Al4CoGe2Y2, (001) slab, thickness: approx. 10 Å, indexing: ordered cell, substitution: Sc for outermost Y
functional: AM05
density of states within about 0.2 eV of the Fermi energy: 0.593 states/eV per atom

AuPtSn2Sr (#129), (1 0 0) surface, 4.7 Å slab
functional: TASK
density of states within about 0.2 eV of the Fermi energy: 0.410 states/eV per atom